Computed values

[HSE06] monoclinic Hg1 Pb4 Te5 (C2/m): theoretical density = 8.295 g/cm³, mean NN distance = 3.140 Å, lattice constant a = 15.08 Å, b lattice parameter = 4.526 Å, unit-cell edge length c = 11.08 Å, cell angle beta (conventional cell) = 118.0 deg
[r²SCAN] triclinic In2 S2 Se1 Te1 Zn1 (P1): electron effective mass = 0.17 mₑ
[PET-MAD-S 1.6 (machine-learned potential)] trigonal As1 C1 Nb1 Zr1 (P-3m1), P-3m1 site ordering, fraction of unlike pairs = 15%: volume = 15.3 A^3/atom
[SOGGA] tetragonal Hf1 Nb1 Sb1 Zr1 (I4/mmm): volume = 20.1 A^3/atom